Computed values

rVV10 predicts that C7H5IO2 [P21] (at 4.5 GPa) (remark: without LO-TO splitting) has an ω_max(Γ) of 3171 cm^-1.
PBEsol+SOC predicts that NpSi3 [P4/mmm, #123] ((001) in-plane biaxial strain of +2.4%) has an electronic density of states near the Fermi level (within about 0.4 eV) of 1.037 states/eV per atom, a largest on-site spin moment of 1.586 μ_B and a maximum absolute m_orb over all atomic sites of 1.211 μ_B.